## Sn4S5Se3 in Cm
PBE+D3(BJ) results
average interlayer spacing: 5.911 Å

## HfTiS2Se2 in Pm
PBE+D3(BJ) results
average interlayer spacing: 5.819 Å

## PbGeSi6C6Sn2 in Pm
rVV10 results
average interlayer spacing: 14.67 Å

## Sb4Se3Te3 in Pm
PBE+D3(BJ) results
average interlayer spacing: 9.698 Å

## PdSeO3 in P2_1/m
rev-vdW-DF2 results
average interlayer spacing: 6.031 Å

## Sn2GeSe6 in C2/m
r²SCAN+D3(BJ) results
average interlayer spacing: 6.171 Å

## WSSe in C2/m
PBE+D3(BJ) results
average interlayer spacing: 6.263 Å

## TaWS2Te2 in Cm
r²SCAN+D3(BJ) results
average interlayer spacing: 6.449 Å

## TaWMoS6 in Cm
r²SCAN+D3(BJ) results
average interlayer spacing: 6.053 Å

## Ge2SeTe in P2_1/m
r²SCAN+rVV10 results
average interlayer spacing: 5.713 Å

## TiCrS4 in P2/m
rev-vdW-DF2 results
average interlayer spacing: 5.568 Å

## NbWN2I2 in Cm
PBE+D3(BJ) results
average interlayer spacing: 5.909 Å

## BiSb3S3Te3 in Cm
PBE+D3(BJ) results
average interlayer spacing: 9.504 Å

## CuNi3I8 in C2/m
PBE+D3(BJ) results
average interlayer spacing: 6.380 Å

## MgZnI4 in P2/m
r²SCAN+D3(BJ) results
average interlayer spacing: 6.848 Å

## In4TeSeS2 in Cm
PBE+D3(BJ) results
average interlayer spacing: 8.412 Å